First-principles data

* SiH2 adsorbed on bare Ir(111), coverage 0.98 per nm², reacted: split into SiH (on Ir) and H (on Ir), 1 Si-H bond opened: RPBE length of the shortest adsorbate-to-surface Si-Ir bond 2.33 Å